At the r2SCAN meta-GGA level, a Zn atom (neighbours O at 1.97, 1.99 and 1.99 Å; nearest metal Ga at 2.89 Å; 1.75 Å from the defect) at an O vacancy with one H 2.5 Å away (charge 0; as H on metal; the missing O was bonded to 1 Ga and 2 Zn; the metals nearest to the vacant site are Ga at 1.7 Å, Zn at 1.8 Å, Zn at 2.2 Å, Ga at 3.5 Å and Zn at 3.6 Å) in low-density amorphous InGaZnO₄ (5.24 g/cm³) (remark: a learned potential made the glass; this form is never the stable one in HSE06) shows a net s spin on the atom (in its PAW sphere) of 0.063 electrons, a net p spin on the atom (in its PAW sphere) of 0.052 electrons and a net d spin on the atom (in its PAW sphere) of 0.003 electrons.
According to GGA-PBEsol, the band of the skeletal bend at CH bonded to two C and two Ta (mixed with the skeletal bend at Ta bonded to two C and 10 Ta; the higher in wavenumber of 2 such; one mode per cell) at the reacting site after the step RuCp2 → Ru(C5H5)* + C5H5* on bare Ta(110) (1.2 nm² cell) (remark: not checked against measurements; the product may have lower forms) has an infrared intensity (per cell, field normal to the surface) of 0.0 km/mol.